Computed values

At the r2SCAN level, AgBaF3 (Pm-3m) shows an energy of formation of -2.63 eV/atom.